Computed values

We ran HSE06 on r2SCAN geometries on an O atom (bonded to 1 In, 1 Ga and 2 Zn; 3.36 Å from the defect) at an O vacancy holding two H (charge +2; as one H on metal and a hydroxyl; the missing O was bonded to 1 Ga and 2 Zn; nearest metals Ga at 1.8 Å, Zn at 2.5 Å, Zn at 2.8 Å, In at 3.1 Å and Ga at 3.7 Å) in low-density amorphous InGaZnO4 (4.75 g/cm³) (remark: such values missed their lab check; a learned potential made the glass) and found that its ¹⁷O NMR quadrupolar coupling parameter C_Q is 3.09 MHz.